DFT results

| formula | space group | functional | result |
|---|---|---|---|
| Sn5S6 | R-3m | r²SCAN+rVV10 | mass per unit volume 4.990 g cm⁻³; mean NN distance 2.709 angstrom; lattice parameter along the a axis 3.954 angstrom; lattice parameter c 57.94 angstrom; mean first-shell distance ⟨R⟩ for the S site 2.831 angstrom |
| Ge2H12Ga2N2 | P2_1/c | r²SCAN+rVV10 | mass per unit volume 2.472 g cm⁻³; mean NN distance 1.373 angstrom; lattice parameter along the a axis 4.765 angstrom; unit-cell parameter b 7.406 angstrom; lattice parameter c 13.01 angstrom; conventional unit-cell parameter β 108.1 degrees |
| WRh2Al3 | P4/mmm | r2SCAN | mass per unit volume 9.400 g cm⁻³; mean NN distance 2.590 angstrom; lattice parameter along the a axis 2.932 angstrom; lattice parameter c 9.671 angstrom; mean bond length between the W site and its 8 nearest neighbours 2.765 angstrom |
| CaLaGaPb | Amm2 | r2SCAN | mass per unit volume 6.272 g cm⁻³; mean NN distance 3.056 angstrom; lattice parameter along the a axis 4.422 angstrom; unit-cell parameter b 4.754 angstrom; lattice parameter c 11.48 angstrom; mean bond length between the Pb site and its 2 nearest neighbours 2.883 angstrom |
| Fe4Pt3Pd | C2/m | PBEsol | mass per unit volume 14.22 g cm⁻³; mean NN distance 2.642 angstrom; lattice parameter along the a axis 8.337 angstrom; unit-cell parameter b 3.796 angstrom; lattice parameter c 7.584 angstrom; conventional unit-cell parameter β 117.1 degrees |
| MnIrP | P-62m | r2SCAN | mass per unit volume 11.25 g cm⁻³; mean NN distance 2.398 angstrom; lattice parameter along the a axis 6.179 angstrom; lattice parameter c 3.724 angstrom; mean bond length between the Ir site and its 4 nearest neighbours 2.390 angstrom |
| niobium(II) sulfide (NbS) | I4_1md | r2SCAN | mass per unit volume 6.658 g cm⁻³; mean NN distance 2.512 angstrom; lattice parameter along the a axis 3.321 angstrom; lattice parameter c 11.30 angstrom; minimum distance from Nb to any other atom 2.512 angstrom |
| La2ZnPtO6 | C2/m | PBEsol | mass per unit volume 8.504 g cm⁻³; mean NN distance 2.088 angstrom; lattice parameter along the a axis 9.737 angstrom; unit-cell parameter b 5.507 angstrom; lattice parameter c 5.674 angstrom; conventional unit-cell parameter β 125.5 degrees |
| Pb2ZrSnO6 | P4mm | PBEsol | mass per unit volume 8.493 g cm⁻³; mean NN distance 2.141 angstrom; lattice parameter along the a axis 4.121 angstrom; lattice parameter c 8.294 angstrom; mean first-shell distance ⟨R⟩ for the Sn site 1.988 angstrom |
| KHf2PbO6 | C2/c | r2SCAN | mass per unit volume 6.667 g cm⁻³; mean NN distance 2.091 angstrom; lattice parameter along the a axis 12.24 angstrom; unit-cell parameter b 9.761 angstrom; lattice parameter c 6.033 angstrom; conventional unit-cell parameter β 104.9 degrees |
| GeSn10C3 | R3m | rev-vdW-DF2 | mass per unit volume 6.559 g cm⁻³; mean NN distance 2.580 angstrom; lattice parameter along the a axis 3.471 angstrom; lattice parameter c 94.33 angstrom; mean first-shell distance ⟨R⟩ for the Sn site 2.969 angstrom |
| Ti4InO3 | P6_3/mmc | r2SCAN | mass per unit volume 6.123 g cm⁻³; mean NN distance 2.236 angstrom; lattice parameter along the a axis 3.011 angstrom; lattice parameter c 24.46 angstrom; mean bond length between the O site and its 6 nearest neighbours 2.140 angstrom |